First-principles data

PBEsol gives the neutral iodine vacancy (site 2 of 4) in monoclinic Tl₂ZnI₄ (space group P2₁, #4) (28-atom cell, μi = μi(pure element)) an energy of formation of 2.99 eV.